With DFT-PBEsol, we obtain for the Mn_Si defect in cubic cobalt disilicide (CoSi2) in #225 (remark: not checked against measurements; it's magnetic in only some functionals) a formation energy relative to that of Mn's most stable site (extreme Co-rich limit, where a native defect costs no energy) of 1.41 eV, a formation energy relative to that of Mn's most stable site (extreme Si-rich limit, where a native defect costs no energy) of 1.83 eV and a formation energy relative to that of Mn's most stable site (chemical potentials midway between their two extremes) of 1.62 eV.
With DFT-PBEsol, we obtain for the Mn_Cu defect in tetragonal copper dialuminide (CuAl2) in #140 (remark: not checked against measurements; it's magnetic in only some functionals) a formation energy relative to that of Mn's most stable site (extreme Cu-rich limit, where a native defect costs no energy) of 0.15 eV, a formation energy relative to that of Mn's most stable site (extreme Al-rich limit, where a native defect costs no energy) of 0.00 eV and a formation energy relative to that of Mn's most stable site (chemical potentials midway between their two extremes) of 0.00 eV.